Computed values

1. SrAgSF in P4/nmm, (100) surface, 8.1 Å film: GGA-PBEsol EA 2.99 eV
2. PbSnSSe(11-20) in R3m, 6.3 Å slab: GGA-PBEsol EA 4.00 eV
3. rhombohedral Bi in R-3m, (0001) surface, 3.8 Å film: GGA-PBE EA 4.18 eV
4. Bi2Sb2SeTe4S, nanosheet: DFT-LDA (remark: doubtful) EA 5.11 eV
5. Ge4Se3Te, nanosheet: WC (remark: doubtful) EA 3.47 eV
6. SrSnS2 in P21/c, (010) surface, 11.7 Å film: GGA-PBEsol EA 2.44 eV
7. indium gallium arsenide (InGaAs2) in Cm, (0 1 0) surface plane, 4.2 Å slab: DFT-LDA EA 3.83 eV
8. aragonite-type SrCO3(0 0 1), 12.8 Å slab: GGA-PBE (remark: doubtful) EA 0.96 eV
9. indium arsenide (InAs), (110)-oriented film, ~13 Å thick: SCAN EA 4.39 eV
10. magnesium zinc oxide (Mg3ZnO4), (100)-oriented film, roughly 8 Å in thickness, outermost Mg sites occupied by Sn: GGA-PBE EA 3.05 eV
11. cadmium aluminum tin antimonide (CdAl2SnSb4) in Cm, (0 1 0) surface plane, 9.0 Å slab: GGA-PBEsol EA 4.43 eV
12. CuPt-ordered Ga2PAs(11-20), 11.8 Å slab: GGA-PBE EA 4.02 eV
13. calcium titanium manganese oxide (Ca2Ti2MnO8) in C2/m, (1 1 0) surface plane, 10.4 Å slab: GGA-PBEsol EA 3.60 eV
14. 3R-MoSSe, nanosheet, 4-layer-thick film: SCAN (remark: doubtful) EA 3.73 eV
15. BiSbSeTe2, nanosheet: rVV10 EA 4.50 eV
16. Sn2GeSe6 in R-3, nanosheet, 1-layer: HSE EA 5.23 eV